Computed values

At the transition-state theory on rev-vdW-DF2//r2SCAN+rVV10 (no better than guessing on published processes) level, the initial uptake of WF6 after the inhibitor bis(dimethylamino)dimethylsilane (100 Pa; a layer with a one-molecule gap in each cell wherever it stays) on uncovered TiN(100) compared with amorphous SiO2 having an OH density of 4.1 nm⁻² (precursor partial pressure 10 Pa) (remark: this method missed its lab check on sticking probabilities; first steps on ideal surfaces, not a film's selectivity; one patch of a glass that a learned potential made; the slab has a lower form; this approach missed its lab check on selectivity) shows an orders of magnitude in uptake-rate ratio, TiN(100) over SiO2, at 250 °C of 12.5.